| crystal | space group | case | method | remark | result |
|---|---|---|---|---|---|
| hexagonal Al0.67Sc0.33N (layered, basal planes fixed flat) with site occupancies of 8.33% Hf (cation) and 8.33% C (anion) | - | zero external stress, random alloy modelled by one Al28Sc16Hf4C4N44 SQS | DFT-LDA | not checked against measurements | lattice constant a 3.446 angstrom; lattice parameter c 4.321 angstrom |
| Zn-doped tetragonal (P42/nmc) ZrO2 with Zn on 3.12% of cation sites and compensating vacancies on 1.56% of O sites | - | epitaxial constraint: polar phase (001), biaxial strain 0%, orientation of lowest energy for this phase, 1 SQS, Zr31ZnO63 | r²SCAN | the same calculation in r2SCAN+rVV10 missed its lab check | relative energy (polar Pca2_1 film = 0) 21.0 meV per formula unit |
| fcc nickel | - | tantalum–vacancy pair moving on the nickel sublattice, path: the lowest for long-range travel | GGA-PBEsol | the same calculation in RPBE missed its lab check | lowest eigenvalue of the saddle-point elastic dipole tensor relative to the orientation-averaged ground state (positive for lattice expansion) -2.2 eV; second-largest eigenvalue of the migration dipole tensor P_sad − ⟨P_gs⟩, ground state averaged over its orientations, positive sign for dilation 1.2 eV; largest eigenvalue of ΔP_ij = P_ij(saddle) − ⟨P_ij(ground state)⟩ averaged over orientations (positive for lattice expansion) 9.1 eV |
| non-crystalline In-Zn oxide of metal composition In:Zn = 2:1 | - | O atom (bonded to 4 In; 2.64 Å from the defect) at an O vacancy holding one H (charge +1; as H on metal; the missing O was bonded to 3 In and 1 Zn; nearest metals Zn at 2.0 Å, In at 2.1 Å, In at 2.2 Å, In at 2.8 Å and In at 3.5 Å) | LAK on r²SCAN geometries | such values missed their lab check; a learned potential made the glass; the sign means little, as η is near 1 | nuclear quadrupole coupling constant C_Q of ¹⁷O 2.16 MHz |
| β-silicon nitride | - | V_N–Ti_Si center, N site in a shell of 3 Si, mean radius 1.74 Å, charge states -2 and -3 with net moments of 1 μB and 2 μB respectively | HSE | the spin is unsure | offset ΔQ of the potential energy curve minima for charge states -2 and -3 1.25 amu^½ Å; maximum ionic displacement between the -2 and -3 charge states 0.12 angstrom |
| HfZrO4 | Pc | F on O's site next to interstitial H, on the O site with 1 Hf + 2 Zr neighbours at a mean 2.11 Å, net spin 1 μB at charge +1 and 0 μB at charge 0, in a metastable form at charge 0 | HSE | one charge is never the lowest (negative U) | (+1/0) donor level above the valence band 5.17 eV; (+1/0) donor level below the conduction band 0.45 eV |
| InN:O (P63mc, [O] = 2.0×10²¹ cm⁻³, 6.25% of N sites) | - | periodically repeated neutral dopants, lattice constants fixed at the undoped r2SCAN values, no SOC | r²SCAN | the same calculation in HSE06 missed its lab check | rigid-band blue shift of the absorption edge of the undoped host at the same electron density 2.332 eV; rigid-band conductivity effective mass of the pure host at the same free-electron density 0.576 m_0; bare plasma frequency ω_p of the pristine host under rigid-band n-type doping to the same carrier density 2.19 eV |
| non-crystalline In-Zn oxide of metal composition In:Zn = 1:3 | - | Zn atom (bonded to 4 O at 1.93 to 2.00 Å), pristine, quenched model 7 | LAK on r²SCAN geometries | such values missed their lab check; a learned potential made the glass | C_Q (e²qQ/h) of ⁶⁷Zn 17.6 MHz |
| Ru(cymene)(chd)/O2 thermal ALD process for Ru on Ru(10-15) | - | doses: 10 Pa for 2 s then 100 Pa for 10 s, with 5 s purges, chd: 1,3-cyclohexadiene, cymene: p-cymene | a mean-field microkinetic model on optB88-vdW//rev-vdW-DF2 (worse than guessing on published processes) | this model missed its lab check; every site acts as a step edge in the model; the precursor already loosens a ligand as it lands; the model has no sink for the precursor's carbon, so any that stays limits growth; saturation is unsure, as dense layers rebuild the surface; unlimited, CVD-like growth from an endless supply of gas, with solid C favoured | net per-cycle Ru growth at 400 °C 6300 atoms/nm² |
| α-cristobalite SiO2(101) slab bearing 4.9 single silanols (≡Si-OH) per square nanometer of surface | - | band of the O-H stretch of weakly hydrogen-bonded OH bonded to Si (3 modes per cell) at the reacting site after the step O-SiMe3* + SiCl4 → O-SiCl3* + SiMe3Cl (earlier: SiMe3(NMe2) binds at O-H and loses NMe2 as HNMe2), cell covering 1.6 square nanometres | HSE06-D3(BJ) | such values missed their lab check in r2SCAN+rVV10; the product may have lower forms | harmonic vibrational frequency (intensity-weighted average) 3835 cm⁻¹ |
| TiSi | Pnma | In on Si's site, rich limits set by the pure elements or spontaneous vacancies, ignoring other compounds | PBEsol on r²SCAN geometries | not checked against measurements | In impurity formation energy in the Ti-rich limit, referenced to bulk In 0.67 eV; In impurity formation energy in the Si-rich limit, referenced to bulk In 2.38 eV |
| amorphous In-Ga-Zn-O (In:Ga:Zn = 2:1:2) | - | Zn atom (bonded to 4 O; 3.54 Å from the defect) at interstitial H (charge -1; as a hydroxyl; nearest metals Zn at 2.4 Å, Zn at 2.5 Å, In at 2.7 Å, In at 2.9 Å and In at 3.0 Å) | r²SCAN | such values missed their lab check; a learned potential made the glass; it may ionize in a larger cell; metals trap two of the electrons, and in HSE06 such forms are almost never as stable as charge +1; includes a lasting rearrangement of the glass | C_Q (e²qQ/h) of ⁶⁷Zn 21.5 MHz; quadrupole asymmetry parameter η 0.43 |
| reaction Al(CH3CH(CH2)CH3)2* → Al(CH3CH(CH2)CH3)* + CH3CH(CH2)CH3* on Al-terminated D023-ZrAl3(110) | - | - | optB88-vdW//rev-vdW-DF2 | this method puts whole depositions too far uphill | ΔE_r (each adsorbed species calculated separately) -0.08 eV |
| pristine α-Al2O3(1-102) | - | C atom (bonded to 3 H and C) of intact adsorbed EtSH, 0.82 nm⁻² coverage | HSE06 ΔSCF on r²SCAN+rVV10 geometries | its lab check passed, but had no case like this; at best metastable, as a reacted form is lower | binding energy E_b of the carbon 1s level with respect to the vacuum level of the surface without adsorbates (calibrated to one measured line) 290.58 eV |
| amorphous In-Ga-Zn oxide (In:Ga:Zn = 3:1:2) | - | O atom (neighbours Ga at 1.81 Å (which has 4 O), Zn at 2.00 Å (4 O), In at 2.22 Å (6 O)), defect-free, quenched sample 5, 1 eV broadening, energy scale calibrated to ZnO's measured peak | r²SCAN with half a core hole | not checked against measurements; a learned potential made the glass | oxygen K-edge photoabsorption cross section at peak 1 of 3 0.93 Mb; O K-edge XANES peak height (absolute cross section, 2nd of 3 peaks) 1.00 Mb; σ_peak (O K-edge XAS, peak 3 of 3) 0.60 Mb |
| SiMe3Cl adsorbed on Ge(111), with one H on each top Ge atom | - | coverage 0.80 × 10¹⁴ cm⁻², molecular state | r²SCAN+rVV10 | - | smallest interatomic distance between non-bonded adsorbate Cl and surface H atoms 3.08 angstrom |
| amorphous Ta2O5 with a surface OH density of 4.7 nm⁻² | - | surface O atom (bonded to 2 Ta, and to Ti of the adsorbate; 2.9 Å below the adsorbate-free surface's top heavy atom) beside the adsorbed product of the step O-Ti(NMe2)3* + H2O → O-Ti(NMe2)2(OH)* + HNMe2 (earlier: Ti(NMe2)4 binds at O-H and loses NMe2 as HNMe2), 0.79 nm⁻² coverage | HSE06 ΔSCF on r²SCAN+rVV10 geometries | its lab check passed, but had no case like this; one small patch, and a learned potential made the glass; the surface is metastable, as it has a lower form; the product may have lower forms | binding energy E_b of the oxygen 1s level with respect to the vacuum level of the surface without adsorbates (calibrated to one measured line) 535.22 eV; XPS chemical shift of O 1s from the substrate component -0.10 eV |
| interstitial H in amorphous In2O3 (in cells of 150 atoms) | - | mean over samples | HISS + transition-state theory with r²SCAN prefactors | a learned potential made the glass; the activation energy is too high, to judge by measurements on In-Ga-Zn oxides | log₁₀(D / cm² s⁻¹) at 100 °C for E_F = E_CBM, including trapping at q = -1 -19.2; log₁₀(D / cm² s⁻¹) at 200 °C for E_F = E_CBM, including trapping at q = -1 -15.4; log₁₀(D / cm² s⁻¹) at 300 °C for E_F = E_CBM, including trapping at q = -1 -12.9; log₁₀(D / cm² s⁻¹) at 400 °C for E_F = E_CBM, including trapping at q = -1 -11.2 |
| ferroelectric orthorhombic hafnium oxide | - | Al_Hf defect, total magnetic moment 2 μB for q = +1 and 1 μB for q = 0 | HSE | the same atoms are lower as another defect; such barriers missed their lab check, and real ones can be far lower | classical hole capture barrier at charge 0 from the configuration coordinate diagram 0.10 eV |
| solution-phase reaction SiF3(OHf(OH)3) + H3PO4 = SiF3(OP(O)(OH)2) + Hf(OH)4 (as written, in water) | - | pure water as a continuum only, non-dissociated solutes at 1 mol/L | ωB97M-V/SMD//B3LYP-D4 | checked against only a few measurements | free-energy change ΔG from reactants to products at 25 °C 53.0 kJ/mol; E_el(products) − E_el(reactants) 58.5 kJ/mol |
| loss of one Br atom from adsorbed MoO2Br2 to the Mo(321) surface, leaving MoO2Br* and Br*, at an aluminum precoverage of 5.4 atoms per nm² | - | 1.11 nm² of surface per periodic cell | r²SCAN+rVV10//rev-vdW-DF2 | the same calculation in rev-vdW-DF2 missed its lab check on clean surfaces' barriers; the clean surface's value is doubtful | ΔE_a,app (covered − clean), with gas-phase reference states 1.63 eV |
| elementary step cyclo[C(O)CCHCHCHCH]* → cyclo[CCCHCHCHCH]* + O* on the Ir(100) surface | - | - | r²SCAN+rVV10//rev-vdW-DF2 | not checked against measurements | ΔE_r (each adsorbed species calculated separately) -0.41 eV |
| amorphous Ga-Zn oxide (Ga:Zn = 2:1) | - | O atom (bonded to 2 Ga and 1 Zn; to 3 Ga without the defect; 3.86 Å from the defect) at interstitial H (charge -1; as a hydroxyl; nearest metals Ga at 2.3 Å, Zn at 2.5 Å, Ga at 2.7 Å, Zn at 2.8 Å and Ga at 2.9 Å) | HSE06 on r²SCAN geometries | such values missed their lab check; a learned potential made the glass; metals trap two of the electrons | nuclear quadrupole coupling constant C_Q of ¹⁷O 5.73 MHz |
| non-crystalline Ga-Zn oxide of metal composition Ga:Zn = 1:1 | - | O atom (bonded to 3 Ga; 4.00 Å from the defect) at interstitial H (charge +1; as a hydroxyl; nearest metals Zn at 2.3 Å, Zn at 2.4 Å, Zn at 2.4 Å, Zn at 2.6 Å and Ga at 3.6 Å) | r²SCAN | such values missed their lab check; a learned potential made the glass | nuclear quadrupole coupling constant C_Q of ¹⁷O 4.83 MHz; quadrupole asymmetry parameter η 0.38 |
| gaseous Rh(hfac)(CO) | - | name: carbonyl(hexafluoroacetylacetonato)rhodium | binary-encounter-Bethe (BEB) theory on Hartree-Fock orbitals with an ωB97M-V threshold | not checked against measurements | Maxwellian-averaged ionization rate coefficient at an electron temperature of 2 eV 3.4e-16 m³/s; Maxwellian-averaged ionization rate coefficient at an electron temperature of 3 eV 2.6e-15 m³/s; Maxwellian-averaged ionization rate coefficient at an electron temperature of 5 eV 1.8e-14 m³/s |
| molybdenum phosphide (MoP) | P-6m2 | Si dissolved, chemical-potential range limited by precipitation of the pure elements or by vacancies forming spontaneously, without other compounds as competing phases | optB86b-vdW on r²SCAN geometries | not checked against measurements | equilibrium activation energy for diffusion by the interstitial mechanism, relative to its most stable site (Mo-rich limit) 6.25 eV; equilibrium activation energy for diffusion by the interstitial mechanism, relative to its most stable site (P-rich limit) 4.88 eV |
| AlClF on Al/Ru-terminated RuAl(110) | - | - | r²SCAN+rVV10//rev-vdW-DF2 | the same calculation in rev-vdW-DF2 missed its lab check; the slab's lower magnetic state isn't used | E_f (vs. Al(s), HCl(g), HF(g), H2(g)) -4.30 eV |
| clean Si(001)-2×1 terminated by a monolayer of Ge | - | neutral Te atom on Si's site, cell cross-section 2.36 nm² parallel to the surface | r²SCAN+rVV10 | includes a rearrangement of the surface | mean Te–host bond distance at a third-layer site beneath a dimer row 2.60 angstrom; average Te bond length to host neighbours, layer 4 (under a dimer row) 2.73 angstrom |
| zinc-blende ZnS | F-43m | V_Zn–V_S center, energetically preferred configuration in each charge state | r²SCAN | not checked against measurements | defect relaxation volume in charge state -2 at E_F = E_VBM -30.9 Å³; relaxation volume (charge state -2, electron reservoir at the CBM) -49.6 Å³; formation energy shift per percent of tensile biaxial (001) strain, q = -2, at E_F = E_V 122 meV/%; rate of change of the formation energy with uniaxial-stress tensile strain along [110], q = -2, Fermi energy at the valence band edge, lowest value over orientations 40 meV/%; max ∂E_form/∂ε for [110] uniaxial stress, tension positive, maximum taken over orientations, charge state q = -2, ε_F = VBM 85 meV/% |
| amorphous-state ZrF4 | - | reaction Zr(OCH3)* + 3 F* → Zr vacancy + ZrF3(OCH3)(g) at a top Zr atom (originally bonded to 6 F), simulation cell with a 1.39 nm² cross-section parallel to the surface | r²SCAN+rVV10 | not checked against measurements; one site of one small amorphous model | energy change on desorption of the etch product 3.32 eV |
| a Si dangling bond (backed by two Si and one Ge) near the interface of SiO2 on Si0.75Ge0.25(110) strained to Si | - | 0.8 Å into the Si0.75Ge0.25 from interface 2, total charge 0, reaction: Si• + HF → Si-F + H | HISS | one path at one site in one model; the released atom ends up bonded, not free; not checked against measurements | E_TS − E_IS 1.57 eV; barrier height for the reverse reaction 1.40 eV; reaction energy ΔE_r (E_FS − E_IS) 0.17 eV |
| amorphous Ga2O3 | - | O atom (bonded to 3 Ga at 1.80 to 2.15 Å), defect-free, quenched sample 6 | LAK on r²SCAN geometries | such values missed their lab check; a learned potential made the glass | nuclear quadrupole coupling constant C_Q of ¹⁷O 4.83 MHz |